Simulation summary

Crystal, Space group, Functional, Result
CuC10N3H9Cl2, C2, r²SCAN+rVV10, stiffness coefficient c44 10.4 GPa; stiffness coefficient c55 6.5 GPa; stiffness coefficient c66 5.2 GPa; stiffness coefficient c15 4.1 GPa; stiffness coefficient c25 -1.8 GPa; stiffness coefficient c35 3.0 GPa
InO2H, Pnnm, DFT (r2SCAN), stiffness coefficient c11 274 GPa; stiffness coefficient c12 140 GPa; stiffness coefficient c13 122 GPa; stiffness coefficient c22 276 GPa; stiffness coefficient c23 113 GPa; stiffness coefficient c33 284 GPa
ordered ScHf0.5Zr0.5As2, P2/m, DFT (r2SCAN), stiffness coefficient c44 89.2 GPa; stiffness coefficient c55 88.3 GPa; stiffness coefficient c66 70.0 GPa; stiffness coefficient c15 -28.9 GPa; stiffness coefficient c25 29.2 GPa; stiffness coefficient c35 0.2 GPa
Mg3Cu2Ga4, C2/m, DFT (r2SCAN), stiffness coefficient c44 34.8 GPa; stiffness coefficient c55 43.2 GPa; stiffness coefficient c66 39.0 GPa; stiffness coefficient c15 -16.1 GPa; stiffness coefficient c25 -10.1 GPa; stiffness coefficient c35 -15.2 GPa
KNaV2O6, C2/c, DFT (r2SCAN), stiffness coefficient c11 62.2 GPa; stiffness coefficient c12 29.6 GPa; stiffness coefficient c13 23.3 GPa; stiffness coefficient c22 51.7 GPa; stiffness coefficient c23 16.9 GPa; stiffness coefficient c33 108 GPa
HgO2, Pbca, r²SCAN+rVV10, stiffness coefficient c11 244 GPa; stiffness coefficient c12 75.9 GPa; stiffness coefficient c13 73.9 GPa; stiffness coefficient c22 71.2 GPa; stiffness coefficient c23 28.6 GPa; stiffness coefficient c33 73.5 GPa
La2MnO5, P21/c, r²SCAN+U, stiffness coefficient c46 -8.1 GPa
EuAuCd, Pnma, DFT (r2SCAN), stiffness coefficient c44 31.3 GPa; stiffness coefficient c55 18.3 GPa; stiffness coefficient c66 25.9 GPa
InTa7O19, P-6c2, DFT (r2SCAN), stiffness coefficient c11 299 GPa; stiffness coefficient c12 259 GPa; stiffness coefficient c13 93.8 GPa; stiffness coefficient c33 375 GPa; stiffness coefficient c44 51.1 GPa
SrMnRuP2, I-4m2, DFT (r2SCAN), stiffness coefficient c11 165 GPa; stiffness coefficient c12 52.2 GPa; stiffness coefficient c13 56.3 GPa; stiffness coefficient c33 90.6 GPa; stiffness coefficient c44 35.2 GPa; stiffness coefficient c66 67.3 GPa
VAu2Zn, P4/mmm, DFT (r2SCAN), stiffness coefficient c11 172 GPa; stiffness coefficient c12 116 GPa; stiffness coefficient c13 122 GPa; stiffness coefficient c33 186 GPa; stiffness coefficient c44 74.5 GPa; stiffness coefficient c66 57.9 GPa
Ca3Mg7Ag4, C2/m, DFT (r2SCAN), stiffness coefficient c44 28.6 GPa; stiffness coefficient c55 12.5 GPa; stiffness coefficient c66 25.1 GPa; stiffness coefficient c15 -6.4 GPa; stiffness coefficient c25 1.4 GPa; stiffness coefficient c35 2.2 GPa